Simulation summary

W-decorated (112̄3)[11̄00] symmetric tilt grain boundary in hcp Ru, 1.21 solute atoms per nm²
functional: RPBE
remark: the same calculation in r2SCAN missed its lab check
minimum segregation energy over all sites, relative to the most stable bulk Ru site (negative if bound): -0.27 eV